First-principles data

When Si randomly substituted for Co in cobalt disilicide (CoSi2) (Fm-3m) (12.1 per 100 lattice sites, or 36% of the Co sites) is calculated with PBEsol (remark: a cell changed shape, which a film might not allow), the typical distance from Co to the nearest Co is 3.76 Å, the typical distance from Co to the nearest Si is 2.27 Å and the typical distance from Si to the nearest Si is 2.45 Å. We ran rev-vdW-DF2//r2SCAN+rVV10 on the reaction O-H* + Ru(tmm)(CO)3 → O-Ru(CO)3(tmm·H)* (Ru(tmm)(CO)3 = tricarbonyl(trimethylenemethane)ruthenium) at a full inhibitor layer of butanethiol (bound by BuSH + OH* → C4H9S* + H2O; 3.0 per nm²), less one molecule per cell, on hydroxylated m-ZrO2(-111) surface (4.5 bridging OH/nm²) (1.33 nm² cell) (remark: not checked against measurements; an unconfirmed saddle) and found that its transition-state energy (relative to the separated reactants) is 0.68 eV, its activation barrier (from the adsorbed state) is 1.50 eV and its shift of the transition-state energy by the inhibitor (inhibited less uninhibited surface, each at its best site) is 0.29 eV. When an In atom (neighbours O at 2.07, 2.08, 2.12 and 2.15 Å; nearest metal Zn at 3.04 Å; 2.39 Å from the defect) at an O vacancy (charge +2; the missing O was bonded to 2 In and 1 Zn; nearest metals Zn at 2.0 Å, In at 2.4 Å, In at 2.5 Å, In at 3.4 Å and In at 3.5 Å) in In-Ga-Zn oxide (amorphous, 5:1:3 metal atomic ratio) is calculated with LAK on r2SCAN geometries (remark: such values missed their lab check, which had only other elements; a learned potential made the glass), the quadrupole coupling C_Q of ¹¹⁵In is 320 MHz and the field-gradient asymmetry η is 0.57. When substitutional C on the Se site in freestanding 1T-ZrSe2 monolayer is calculated with HSE06 (remark: one charge is never the lowest in HSE06 (negative U); such values missed their lab check), the transition level above valence band (+2/+1) is 0.30 eV, the transition level below conduction band (+2/+1) is 0.90 eV and the transition level relative to the vacuum level (+2/+1) is -5.88 eV. We ran optB88-vdW//rev-vdW-DF2 on CH3CH(ads) on Al3Ti(110) with Al termination (remark: the same calculation in rev-vdW-DF2 missed its lab check) and found that its formation energy (against CH4(g) and H2(g)) is 1.51 eV. When one Cu atom on a free-standing h-BN sheet, one layer thick, with a 21.8° grain boundary built from 5-7 dislocation cores with B-B bonds (where it lands from above) is calculated with r2SCAN+rVV10, the Bader charge of Cu is 0.03 e, the Hirshfeld moment of Cu is 0.56 μB, the net spin moment is 1 μB and the shortest Cu-B distance is 2.09 Å. We ran G0W0 from r2SCAN + r2SCAN+rVV10 relaxation energies on chlorine substituting for arsenic (Cl_As) in In3AlAs4 (P-43m) (an ordered alloy) (remark: spin-orbit coupling matters here, and is left out; not converged with the cell's size; not checked against measurements) and found that its transition level above valence band (+2/0) is 0.90 eV. When a free-standing (210) film of 11 cation layers cut from rock salt (Fm-3m) MgO (bare) is calculated with r2SCAN+rVV10 (remark: not checked against measurements), the mean bond length in cation layer 1 (counted from the surface, mean of both faces) is 2.033 Å, the mean bond length in cation layer 2 (counted from the surface, mean of both faces) is 2.044 Å, the mean bond length in cation layer 3 (counted from the surface, mean of both faces) is 2.093 Å, the mean bond length in cation layer 4 (counted from the surface, mean of both faces) is 2.090 Å, the mean bond length in cation layer 5 (counted from the surface, mean of both faces) is 2.105 Å and the mean bond length in cation layer 6 (counted from the surface, mean of both faces) is 2.081 Å. When bis(ethylcyclopentadienyl)ruthenium adsorbed on a full inhibitor layer of ethanol (bound by EtOH + OH* → C2H5O* + H2O; 5.4 per nm²), less one molecule per cell, on amorphous Al2O3 surface with an OH density of 7.2 nm⁻² (1.11 nm² cell) is calculated with rev-vdW-DF2//r2SCAN+rVV10 (remark: not checked against measurements; one patch of a glass that a learned potential made; the slab has a lower form), the molecular adsorption energy (negative if bound) is -0.79 eV. When a Zn atom (bonded to 4 O at 1.89 to 2.15 Å) in non-crystalline InGaZnO4 formed by cooling at 270 kelvin per picosecond (defect-free, quenched sample 6) is calculated with r2SCAN (remark: such values missed their lab check; a learned potential made the glass), the quadrupole coupling C_Q of ⁶⁷Zn is -29.4 MHz and the field-gradient asymmetry η is 0.81. When interstitial hydrogen (H_i) in zinc-blende gallium phosphide (F-43m) (charge +1) is calculated with HSE06 (remark: rough, as an atom is too loosely held to be harmonic), the on-site force constant of H (softest direction) is 0.5 eV/Å², the on-site force constant of H (intermediate direction) is 0.5 eV/Å² and the on-site force constant of H (stiffest direction) is 21.4 eV/Å². We ran r2SCAN+rVV10 on AlN (wurtzite), Mg content 25% and Hf content 25% of cation sites (stress-free, one quasi-random Al24Mg12Hf12N48 cell) (remark: the same calculation in HSE06 missed its lab check) and found that its calculated band gap (counting any defect levels) is 2.3 eV. When the reaction MoO2Cl2 → MoOCl2* + O* at a full inhibitor layer of pyridine (bound by pyridine → C5H4N* + ½ H2; 4.7 per nm²), less one molecule per cell, on bare W(110) surface (1.48 nm² cell) is calculated with optB88-vdW//r2SCAN+rVV10 (remark: not checked against measurements; its electronic state is in doubt; the inhibitors move aside, over an unknown barrier; the top may be a constrained point on the way into the layer), the transition-state energy (relative to the separated reactants) is -1.29 eV and the shift of the transition-state energy by the inhibitor (inhibited less uninhibited surface, each at its best site) is 3.00 eV. We ran PW6B95-D3(BJ)//ωB97X-D3(BJ) on the gas-phase reaction Hf(CH3O)3Cp + cyclo[NHSiH2NHSiH2] → Hf(cyclo[NSiH2NHSiH2])(CH3O)2Cp + CH3OH (second reactant: a molecular model of a silazane ring of two Si; surface modeled: silicon nitride) (remark: not checked against measurements; a structure keeps a stray imaginary mode) and found that its reaction enthalpy at 298 K is 33.3 kJ/mol. When fluorine incorporated in place of oxygen in the amorphous Ga2O3 network (charge -1, as a fluoride ion, with two electrons trapped near it, with F bonded to Ga at 1.88 Å, Ga at 2.21 Å, Ga at 2.29 Å) is calculated with r2SCAN (remark: a learned potential made the glass; the ion has left its site, so it's more like an interstitial near a neutral vacancy), the highest harmonic wavenumber of the defect's atoms, with the host held is 487 cm-1 and the Bader charge of that F is -0.82 e. When dissociative electron attachment to gas-phase ZnClBr yielding Br⁻ and ZnCl is calculated with ωB97M-V//ωB97X-D3(BJ) (remark: not checked against measurements), the thermochemical threshold energy at 0 K is 0.57 eV. We ran r2SCAN + T-matrix and Boltzmann transport on a substitutional germanium dopant (Ge_Si) in diamond cubic silicon (Fd-3m) (neutral, 1e20 defects/cm³) (remark: this method missed its lab check) and found that its lattice thermal conductivity at 300 K (with only the defect's mass change) is 104 W/(m K) and its lattice thermal conductivity at 300 K (with only the defect's force-constant change) is 163 W/(m K). We ran LDA on Ca-substituted BaTiO3 perovskite (1 Ca replacing Ti, 1 O vacancy, 8-f.u. cell) (lowest arrangement found, stress-free, space group Pm, pseudocubic axes a ≤ b ≤ c) (remark: the same calculation in PBEsol on the r2SCAN+rVV10 structure missed its lab check; a lower form of the perovskite cell exists; functionals give different space groups) and found that its optical permittivity along a is 5.67, its optical permittivity along b is 5.33 and its optical permittivity along c is 5.19. We ran ωB97M-V//r2SCAN+rVV10 on the etch step (*O)2SiF2 + H2O(g) → (*O)SiF2(OH) + *OH (H2O breaking the Si-O back bond; once the site has reacted with 1 HF) on amorphous SiO2 surface with an OH density of 4.1 nm⁻² (at a site where one Si atom starts bonded to F at 1.57, F at 1.58, O at 1.59, O at 1.61 Å, 1.45 nm² cell) (remark: r2SCAN+rVV10 missed its lab check on barriers; one patch of a glass that a learned potential made; one site of one small amorphous model; the surface is metastable, as it has a lower form) and found that its activation barrier (from the adsorbed state) is 1.33 eV, its transition-state energy (relative to the separated reactants) is 0.65 eV and its reverse barrier is 0.79 eV. When polar orthorhombic (Pca21) ZrO2 with Ti on 6.25% of the cation sites (stress-free, one quasi-random Zr30Ti2O64 cell) is calculated with PBEsol (remark: not checked against measurements), the lattice constant a is 5.249 Å, the lattice constant b is 5.030 Å and the lattice constant c is 5.056 Å. We ran TASK on O_i near the a-SiO2/a-InGaZnO4 interface (0.4 Å into the amorphous InGaZnO4 from interface 2, bonded to 1 O + 1 Si at charge +1, bonded to 1 Si + 1 Zn at charge -2) (remark: one site in one model; one charge is only metastable; the glass itself may hold the carrier; the defect moves or rebonds away from this site; the same calculation in HSE06 missed its lab check) and found that its transition level above valence band of amorphous InGaZnO4 (+1/0) is -0.09 eV. When gaseous SnH2I (name: dihydridoiodotin) is calculated with B2GP-PLYP-D3(BJ)//ωB97X-D3(BJ) (remark: not checked against measurements; probably a little low, as the bonds to iodine come out too short), the vertical electron affinity is 1.90 eV and the anion vertical detachment energy is 3.05 eV. We ran transition-state theory on r2SCAN+rVV10 on the reaction Mo(CO)6 → Mo(CO)5* + CO on O-terminated TiN(111) with 1 ML O on the sites of the next N layer and H on 1/3 of the O atoms (0.93 nm² cell, gas at 10 Pa) (remark: this method missed its lab check on sticking probabilities; the saddle may be that of another motion) and found that its log10 of the net rate per site in s⁻¹, ignoring competing reactions (150 °C) is -10.1, its log10 of the net rate per site in s⁻¹, ignoring competing reactions (250 °C) is -8.1, its log10 of the net rate per site in s⁻¹, ignoring competing reactions (350 °C) is -6.8 and its log10 of the net rate per site in s⁻¹, ignoring competing reactions (450 °C) is -5.7. When the reaction [CH3O3S]* + Ru(tmm)(CO)3 → [CH3O3S]Ru(tmm)(CO)2* + CO (Ru(tmm)(CO)3 = tricarbonyl(trimethylenemethane)ruthenium) at a full inhibitor layer of methanesulfonic acid (bound by MeSO3H → CH3SO3* + ½ H2; 5.4 per nm²), less one molecule per cell, on bare Cu(111) surface (1.48 nm² cell, gas at 10 Pa) is calculated with transition-state theory on r2SCAN+rVV10 (remark: not checked against measurements; the reference layer relaxed to a lower form; with estimated vibrations), the Arrhenius activation energy of the reaction from the adsorbed state (250 °C) is 1.74 eV, the log10 of the prefactor of the reaction from the adsorbed state in s⁻¹ (250 °C) is 13.0, the log10 of the rate constant of the reaction from the adsorbed state in s⁻¹ (250 °C) is -3.7, the log10 of the reverse rate constant in s⁻¹ (250 °C) is 7.8, the Arrhenius activation energy of desorption of the gaseous product (250 °C) is 0.31 eV and the log10 of the prefactor of desorption of the gaseous product in s⁻¹ (250 °C) is 14.0. We ran HISS + transition-state theory with r2SCAN prefactors on O-site vacancy in 1:2 Ga:Zn amorphous oxide (cation atomic ratio) (156-atom sample no. 3) (remark: a learned potential made the glass; not checked against measurements; corrected for the glass's own relaxation) and found that its log10 of the defect's diffusivity in cm²/s (charge +2, at 100 °C) is -17.6, its log10 of the defect's diffusivity in cm²/s (charge +2, at 200 °C) is -14.2, its log10 of the defect's diffusivity in cm²/s (charge +2, at 300 °C) is -12.0 and its log10 of the defect's diffusivity in cm²/s (charge +2, at 400 °C) is -10.5. We ran scalar-relativistic Hartree-Fock on the Xe + Ta system (two neutral atoms in free space) (lowest electronic state found, spin-unrestricted) (remark: unlike r2SCAN's) and found that its net number of unpaired spins (1.6 Å apart) is 5, its net number of unpaired spins (3 Å apart) is 5 and its net number of unpaired spins (3.25 Å apart) is 5. When an O atom (bonded to 1 In and 3 Zn; to 1 In and 4 Zn without the defect; 3.73 Å from the defect) at an O vacancy (charge +2; the missing O was bonded to 2 In and 1 Ga; nearest metals In at 2.2 Å, Ga at 2.7 Å, Zn at 2.7 Å, In at 2.7 Å and Zn at 3.0 Å) in In-Ga-Zn oxide (amorphous, 2:1:1 metal atomic ratio) is calculated with HSE06 on r2SCAN geometries (remark: such values missed their lab check; a learned potential made the glass), the quadrupole coupling C_Q of ¹⁷O is 1.97 MHz. We ran LAK on r2SCAN geometries on an O atom (bonded to 2 In and 1 Zn; to 2 In and 2 Zn without the defect; 2.71 Å from the defect) at an O vacancy holding one H (charge +1; as H on metal; the missing O was bonded to 2 In and 2 Zn; nearest metals In at 2.0 Å, Zn at 2.2 Å, In at 2.3 Å, Zn at 2.6 Å and In at 3.4 Å) in In-Ga-Zn oxide (amorphous, 4:2:3 metal atomic ratio) (remark: such values missed their lab check; a learned potential made the glass) and found that its quadrupole coupling C_Q of ¹⁷O is 3.77 MHz. We ran LDA on r2SCAN+rVV10 geometries on a freestanding (001)-oriented ZrO2 thin film 6 cation layers thick, cut from the ferroelectric orthorhombic Pca2_1 phase (polar axis c, 1×2 cell, with 2 × (OH⁻ added on the positive face and H⁺ added on the negative face), doped with 1 Ti for Zr per 53 Å² cell, dopants in the outermost cation layer at the polarization's positive face) (remark: the same calculation in r2SCAN+rVV10 missed its lab check) and found that its segregation energy from the film's middle (negative if favorable) is -0.965 eV per Ti. When the gas-phase reaction iPr-dad → CH3CH(CH3)NCHCHN + CH3CHCH3 (iPr-dad: 1,4-diisopropyl-1,4-diazabutadiene) is calculated with RPBE//PBE0-D3(BJ) (remark: not checked against measurements), the reaction enthalpy at 298 K is 267.9 kJ/mol. We ran ωB97M-V//ωB97X-D3(BJ) on the gas-phase dissociation TaCl3(OiPr)⁺ → TaCl2(OiPr)⁺ + Cl (remark: not checked against measurements) and found that its dissociation energy at 0 K is 4.71 eV. We ran r2SCAN+rVV10 on the HCOOH adsorption complex on clean Ru(0001) (coverage 0.99 per nm², intact) (remark: this method missed its lab check; at best metastable, as a reacted form is lower in r2SCAN+rVV10) and found that its adsorption energy (negative if bound) is -1.01 eV.